The (11-20) surface plane of ZnMgO2 [R-3m] (slab thickness = 8.9 Å) was studied in LDA, where its electron affinity equals 3.89 eV.

The (110) surface of Li2ClBr [P4/mmm] (10.7 Å film) was studied in TPSS, where its electron affinity equals 1.37 eV.

The (110) surface plane of diamond cubic Si (slab thickness 7.7 Å, H-passivated) was studied in PBEsol, where its electron affinity equals 3.62 eV.

A sheet of InGa7Se5S3 was studied in PBE, where its electron affinity equals 4.17 eV.

Within HSE06@PBE, the (10-10) surface plane of MgTe [P6422] (slab thickness = 14.2 Å) is found to have an electron affinity of 3.72 eV.

Within LDA, the (100) surface plane of argutite (GeO2) (slab thickness = 4.4 Å) is found to have an electron affinity of 6.26 eV.

The (010) surface plane of Al2GaInN4 [Cm] (slab thickness = 8.1 Å) was studied in PBEsol, where its electron affinity equals 4.09 eV.

The (100) surface plane of SiO2 [I41/amd] (slab thickness = 3.5 Å) was studied in r2SCAN, where its electron affinity equals 2.55 eV. Measurements on SiO2 (amorphous) find an electron affinity of 0.9 eV (298 K).